{"compound": "H1 S2 Tb1", "space_group": "P2_1/m", "method": "r²SCAN", "incompressibility [GPa]": 56}